hexagonal BN, palladium interstitial / DD-RSH-CAM (remark: a lower state may be missing; less sure for a partly filled d or f shell; this method missed its lab check) / (+1/+2) level relative to the valence band maximum 0.69 eV / (+1/+2) level's depth below the conduction band minimum 6.04 eV / (0/+1) level relative to the valence band maximum 2.41 eV / (0/+1) level's depth below the conduction band minimum 4.32 eV / (-2/0) level relative to the valence band maximum 6.02 eV / (-2/0) level's depth below the conduction band minimum 0.71 eV